DFT results

formula	symmetry	case	method	remark	ΔE relative to the Imm2 configuration [meV atom⁻¹]
SbAs (antimony arsenide)	Pmma	Pmma chemical order, 67% hetero-pairs	r²SCAN+rVV10	doubtful: it includes the strain energy of another functional's geometry	49.98
La4Pt2Pd2As3P	C2	-	DFT (PBEsol)	-	-7.058
ZrTiAs2Se2	C2/c	-	MS-B86bl	doubtful: it includes the strain energy of another functional's geometry	4.070
Sn3SSeTe	C2/m	C2 chemical order, 57% hetero-pairs	BEEF-vdW	doubtful: it includes the strain energy of another functional's geometry	0.521